Computed values

At the DFT (r2SCAN) level, Al substituting for Cd (site 4 of 4) in MgCd2S3 (P3m1) (1 in 12) shows a cell parameter a of 4.112 Å, a cell length c of 19.96 Å, an average distance from the dopant site to its 4 nearest neighbors of 2.285 Å and a relative variation of the volume per atom of -0.594 %.
According to DFT (r2SCAN), Sr substituting for Ca in CaO2 (C2/c) (1 in 18) has a cell parameter a of 7.105 Å, a b-axis lattice constant of 3.568 Å, a cell length c of 6.724 Å, an average distance from the dopant site to its 8 nearest neighbors of 2.507 Å and a relative variation of the volume per atom of 1.053 %.
At the DFT (r2SCAN) level, Tl substituting for In (4-fold site) in Sr2Zn4In3Ge (C222) (1 in 9) shows a cell parameter a of 6.399 Å, a b-axis lattice constant of 6.396 Å, a cell length c of 11.36 Å, an average distance from the dopant site to its 4 nearest neighbors of 2.750 Å and a relative variation of the volume per atom of 0.549 %.
According to DFT (r2SCAN), a substitutional zinc impurity at the germanium site (Zn(Ge)) (next to 4 Ni, 4 Pd and 1 Ti) in tetragonal TiPdNi2Ge2 (P4mm, #99) (1 in 8) has a cell parameter a of 3.657 Å, a cell length c of 6.216 Å, an average distance from the dopant site to its 9 nearest neighbors of 2.534 Å and a relative variation of the volume per atom of -0.197 %.
At the DFT (r2SCAN) level, Pd substituting for Pt (9-fold site) in HfPtAl (P-62c) (1 in 12) shows a cell parameter a of 7.101 Å, a cell length c of 7.153 Å, an average distance from the dopant site to its 9 nearest neighbors of 2.670 Å and a relative variation of the volume per atom of -0.089 %.
At the hybrid DFT (HSE06) level, a substitutional sulfur impurity at the selenium site (S(Se)) in tetragonal Be2SeTe (P-4m2, #115) (1 in 16) shows a cell parameter a of 3.811 Å, a cell length c of 5.376 Å, an average distance from the dopant site to its 4 nearest neighbors of 2.175 Å and a relative variation of the volume per atom of -0.503 %.
At the DFT (r2SCAN) level, a substitutional palladium impurity at the nickel site (Pd(Ni)) in rhombohedral SrNiCu2Ga4 (R-3m, #166) (1 in 4) shows a cell parameter a of 4.133 Å, a cell length c of 28.18 Å, an average distance from the dopant site to its 8 nearest neighbors of 2.649 Å and a relative variation of the volume per atom of 1.322 %.
At the DFT (r2SCAN) level, rhombohedral In6GaN2As5 (R3m, #160) shows a cell parameter a of 4.045 Å and a cell length c of 70.28 Å.
At the DFT (r2SCAN) level, hexagonal Zr3Nb2MoN6 (P-6m2, #187) shows a cell parameter a of 3.041 Å and a cell length c of 16.74 Å.
According to DFT (PBEsol), Ir substituting for Co (site 1 of 3) in Rh2Co5 (R-3m) (5% Ir) has a cell parameter a of 2.563 Å, a cell length c of 43.11 Å, an average distance from the dopant site to its 12 nearest neighbors of 2.565 Å and a relative variation of the volume per atom of 0.871 %.
At the DFT (r2SCAN) level, a substitutional germanium impurity at the arsenic site (Ge(As)) in rhombohedral ScAsO3 (R3m, #160) (1 in 7) shows a cell parameter a of 5.763 Å, a cell length c of 7.648 Å, an average distance from the dopant site to its 3 nearest neighbors of 1.813 Å and a relative variation of the volume per atom of 0.322 %.
At the DFT (r2SCAN) level, a free-standing 2D crystal of LaTe2S shows a cell parameter a of 4.283 Å and a thickness d from the bottommost to the topmost atom of 8.902 Å.
At the r²SCAN+D3(BJ) level, a substitutional phosphorus impurity at the sulfur site (P(S)) (site 1 of 6) in trigonal HfZrTiS6 (P3m1, #156) (1 in 24) shows a cell parameter a of 3.579 Å, a cell length c of 17.21 Å, an average distance from the dopant site to its 3 nearest neighbors of 2.566 Å and a relative variation of the volume per atom of -1.103 %.
According to DFT (r2SCAN), rhombohedral Ti2Ni2Zn3 (R-3m, #166) has a cell parameter a of 4.226 Å, a cell length c of 18.67 Å, a density of 7.058 g/cm³, an avg. NN distance rNN of 2.421 Å and a shortest interatomic distance of 2.380 Å.
According to DFT (r2SCAN), hexagonal Ag3Cu (P6_3/mmc, #194) has a cell parameter a of 5.658 Å, a cell length c of 4.606 Å, a density of 10.07 g/cm³, an avg. NN distance rNN of 2.789 Å and a shortest interatomic distance of 2.782 Å.
At the DFT (PBEsol) level, a thin (001)-oriented layer of MgRhZn (about 14 Å thick (on the ordered crystal's own axes)) shows a cell parameter a of 3.739 Å, an avg. NN distance rNN of 2.583 Å and a thickness d from the bottommost to the topmost atom of 11.63 Å.
At the DFT (r2SCAN) level, LaPdGeN (P4/nmm) shows a cell parameter a of 3.978 Å and a cell length c of 8.876 Å.
At the DFT (r2SCAN) level, ZrRh2Cu (Fm-3m) shows a cell parameter a of 6.217 Å.
According to DFT (r2SCAN), a substitutional hafnium impurity at the titanium site (Hf(Ti)) in rhombohedral TiTa4 (R-3m, #166) (1 in 7) has a cell parameter a of 4.681 Å, a cell length c of 14.22 Å, an average distance from the dopant site to its 8 nearest neighbors of 2.918 Å and a relative variation of the volume per atom of 0.777 %.
According to DFT (r2SCAN), orthorhombic LaYPt2 (Amm2, #38) has a cell parameter a of 4.532 Å, a b-axis lattice constant of 3.867 Å and a cell length c of 10.81 Å.
At the DFT (r2SCAN) level, a substitutional gold impurity at the silver site (Au(Ag)) in tetragonal HfPd6Ag (P4/mmm, #123) (1 in 4) shows a cell parameter a of 3.972 Å, a cell length c of 7.957 Å, an average distance from the dopant site to its 12 nearest neighbors of 2.826 Å and a relative variation of the volume per atom of 0.067 %.
At the DFT (r2SCAN) level, a substitutional tellurium impurity at the bismuth site (Te(Bi)) in rhombohedral Cs2Rb2HgBi2 (R-3m, #166) (1 in 8) shows a cell parameter a of 6.396 Å, a cell length c of 32.92 Å, an average distance from the impurity site to its closest neighbour of 2.966 Å and a relative variation of the volume per atom of 0.450 %.
According to DFT (r2SCAN), a substitutional silicon impurity at the arsenic site (Si(As)) in rhombohedral B4PAsSb2 (R3m, #160) (1 in 4) has a cell parameter a of 3.499 Å, a cell length c of 34.57 Å, an average distance from the dopant site to its 4 nearest neighbors of 2.066 Å and a relative variation of the volume per atom of -0.566 %.
At the DFT (r2SCAN) level, a substitutional germanium impurity at the antimony site (Ge(Sb)) (next to 1 Ga and 3 In) in trigonal In2Ga6As5Sb3 (P3m1, #156) (1 in 9) shows a cell parameter a of 4.162 Å, a cell length c of 27.89 Å, an average distance from the dopant site to its 4 nearest neighbors of 2.530 Å and a relative variation of the volume per atom of -1.218 %.
According to DFT (r2SCAN), Si substituting for In in In2S3 (R-3c) (1 in 12) has a cell parameter a of 6.551 Å, a cell length c of 17.73 Å, an average distance from the dopant site to its 6 nearest neighbors of 2.433 Å and a relative variation of the volume per atom of -1.514 %.
At the DFT (r2SCAN) level, a substitutional zinc impurity at the copper site (Zn(Cu)) (site 2 of 4) in monoclinic Y3Cu8Ga (Cm, #8) (1 in 24) shows a cell parameter a of 8.885 Å, a b-axis lattice constant of 5.132 Å, a cell length c of 8.891 Å, an average distance from the dopant site to its 6 nearest neighbors of 2.601 Å and a relative variation of the volume per atom of 0.581 %.
According to DFT (r2SCAN), a substitutional silicon impurity at the carbon site (Si(C)) in hexagonal Ta3CN2 (P-6m2, #187) (1 in 8) has a cell parameter a of 2.989 Å, a cell length c of 17.41 Å, an average distance from the dopant site to its 6 nearest neighbors of 2.386 Å and a relative variation of the volume per atom of 2.078 %.
According to hybrid DFT (HSE06), SnGe4Si (I-4m2) has a cell parameter a of 4.089 Å, a cell length c of 17.38 Å, a density of 4.998 g/cm³, an avg. NN distance rNN of 2.482 Å and a closest contact distance among atoms other than hydrogen of 2.445 Å.
At the DFT (r2SCAN) level, Cu2SiSe3 (Imm2) shows a cell parameter a of 3.888 Å, a b-axis lattice constant of 11.55 Å and a cell length c of 5.535 Å.
According to r²SCAN+rVV10, rhombohedral CrCl3 has a cell parameter a of 5.950 Å and a cell length c of 17.15 Å. Measurements on it find a = 6 Å (FeCl3 type).
According to DFT (r2SCAN), rhombohedral BaCaPtAl (R3m, #160) has a cell parameter a of 4.357 Å and a cell length c of 24.65 Å.
According to DFT (r2SCAN), a substitutional vanadium impurity at the zinc site in rock-salt ZnO (3.7% V) has a cell parameter a of 4.271 Å, an average distance from the dopant site to its 6 nearest neighbors of 2.146 Å and a relative variation of the volume per atom of 0.257 %.